Calculated properties

compound; space group; method; σ_abs/V for a small spherical nanoparticle in water at λ = 400–700 nm [μm²/μm³]; σ_abs/V for a small spherical nanoparticle in water at λ = 700–1350 nm [μm²/μm³]
Mn₄Ta₃Ti; P4/mmm; r²SCAN; 6.8; 3.3